Calculated properties

| crystal | space group | case | functional | remark | vacuum work function [eV] |
|---|---|---|---|---|---|
| Ga8Al3 | C2/m | (100) surface, 4.3 Å film | r2SCAN+SOC | doubtful | 4.5 |